Calculated properties

RPA@r2SCAN gives tetragonal MgHf₃N₄ [I4/mmm] a formation energy from the elements of -1.71 eV/atom.